Simulation summary

With r²SCAN, we obtain for Ba₂Mg₅Zn₅ (space group Pmmm) an ε2^inter(0.5 eV) of 81, an ε2^inter(0.75 eV) of 48, an ε2^inter(1 eV) of 38, an ε2^inter(1.25 eV) of 33, an ε2^inter(1.5 eV) of 23 and an ε2^inter(2 eV) of 15.

Calculations on AgBi₂GeTe₄ (space group P2/m) with r²SCAN+rVV10 yield an ε2^inter(0.5 eV) of 17, an ε2^inter(0.75 eV) of 10, an ε2^inter(1 eV) of 21, an ε2^inter(1.25 eV) of 46, an ε2^inter(1.5 eV) of 50 and an ε2^inter(2 eV) of 44.

With r²SCAN, we obtain for Sr₂In (space group Pnma) an ε2^inter(3 eV) of 5.3 and an ε2^inter(5 eV) of 3.4.

Calculations on Ta₆Mo (space group C2/m) with r²SCAN yield an ε2^inter(3 eV) of 18 and an ε2^inter(5 eV) of 16.

With r²SCAN, we obtain for Cu₃GeS₄ (space group Pmn2₁) an ε2^inter(3 eV) of 3.4 and an ε2^inter(5 eV) of 7.1.

With r²SCAN, we obtain for LiPt₂Al (space group I4/mmm) an ε2^inter(3 eV) of 11 and an ε2^inter(5 eV) of 5.6.

Calculations on Rb₃Na₄Au₄ (space group Immm) with r²SCAN yield an ε2^inter(0.5 eV) of 32, an ε2^inter(0.75 eV) of 21, an ε2^inter(1 eV) of 14, an ε2^inter(1.25 eV) of 11, an ε2^inter(1.5 eV) of 7.2 and an ε2^inter(2 eV) of 4.2.

With r²SCAN, we obtain for VMnSb (space group F-43m) an ε2^inter(0.5 eV) of 13, an ε2^inter(0.75 eV) of 14, an ε2^inter(1 eV) of 11, an ε2^inter(1.25 eV) of 11, an ε2^inter(1.5 eV) of 12 and an ε2^inter(2 eV) of 14.

With r²SCAN, we obtain for CaAgGa₄ (space group Cmcm) an ε2^inter(3 eV) of 12 and an ε2^inter(5 eV) of 4.0.

With r²SCAN+rVV10, we obtain for Sn₃IrS₈ (space group R3̄m) an ε2^inter(3 eV) of 5.6 and an ε2^inter(5 eV) of 10.

With r²SCAN, we obtain for Pt2Ag4Au3 (space group P-1) an ε2^inter(3 eV) of 9.5 and an ε2^inter(5 eV) of 4.8.

With r²SCAN, we obtain for FrAuGa (space group Cmce) an ε2^inter(3 eV) of 4.5 and an ε2^inter(5 eV) of 3.9.

Calculations on Ba2AgAu (space group P21/m) with r²SCAN yield an ε2^inter(3 eV) of 4.9 and an ε2^inter(5 eV) of 4.1.

Calculations on Ru₃B (space group Cmcm) with r²SCAN yield an ε2^inter(0.5 eV) of 116, an ε2^inter(0.75 eV) of 93, an ε2^inter(1 eV) of 72, an ε2^inter(1.25 eV) of 67, an ε2^inter(1.5 eV) of 48 and an ε2^inter(2 eV) of 32.

Calculations on Pr₈B₇Cl₇ (space group P1̄) with r²SCAN yield an ε2^inter(0.5 eV) of 16, an ε2^inter(0.75 eV) of 13, an ε2^inter(1 eV) of 11, an ε2^inter(1.25 eV) of 11, an ε2^inter(1.5 eV) of 10 and an ε2^inter(2 eV) of 8.1.

Calculations on VMn (space group Pm-3m) with r²SCAN yield an ε2^inter(3 eV) of 24 and an ε2^inter(5 eV) of 9.4.

With r²SCAN, we obtain for Pt₆CuIn (space group P4/mmm) an ε2^inter(0.5 eV) of 73, an ε2^inter(0.75 eV) of 58, an ε2^inter(1 eV) of 43, an ε2^inter(1.25 eV) of 35, an ε2^inter(1.5 eV) of 28 and an ε2^inter(2 eV) of 22.

With r²SCAN, we obtain for Y2SnSi2 (space group P4/mbm) an ε2^inter(3 eV) of 19 and an ε2^inter(5 eV) of 9.7.

Calculations on Sc₇In₃N₂ (space group Cmmm) with r²SCAN yield an ε2^inter(0.5 eV) of 25, an ε2^inter(0.75 eV) of 14, an ε2^inter(1 eV) of 16, an ε2^inter(1.25 eV) of 16, an ε2^inter(1.5 eV) of 20 and an ε2^inter(2 eV) of 18.

With r²SCAN, we obtain for BaMg4Ag4 (space group I4/m) an ε2^inter(0.5 eV) of 90, an ε2^inter(0.75 eV) of 39, an ε2^inter(1 eV) of 33, an ε2^inter(1.25 eV) of 22, an ε2^inter(1.5 eV) of 13 and an ε2^inter(2 eV) of 8.4.

With r²SCAN, we obtain for La₆Ag₅Zn (space group Immm) an ε2^inter(3 eV) of 7.1 and an ε2^inter(5 eV) of 4.7.

With r²SCAN, we obtain for YZnAl (space group P63/mmc) an ε2^inter(0.5 eV) of 30, an ε2^inter(0.75 eV) of 14, an ε2^inter(1 eV) of 15, an ε2^inter(1.25 eV) of 29, an ε2^inter(1.5 eV) of 20 and an ε2^inter(2 eV) of 11.

Calculations on Ba₂Pt₆InSi (space group C2/m) with r²SCAN yield an ε2^inter(0.5 eV) of 45, an ε2^inter(0.75 eV) of 31, an ε2^inter(1 eV) of 22, an ε2^inter(1.25 eV) of 21, an ε2^inter(1.5 eV) of 18 and an ε2^inter(2 eV) of 20.

With r²SCAN, we obtain for Y₂AuSi₃ (space group Fmmm) an ε2^inter(3 eV) of 15 and an ε2^inter(5 eV) of 8.0.